| crystal | case | functional | nearest-neighbour N_ads–Ir_surf distance [Å] | longest intra-adsorbate N-H bond length [Å] |
|---|---|---|---|---|
| NH₃ adsorbed on the MeCp-precovered Ir(111) surface (1.9 MeCp/nm²) | in-plane cell area 1.61 nm² | rev-vdW-DF2 | 2.16 | 1.03 |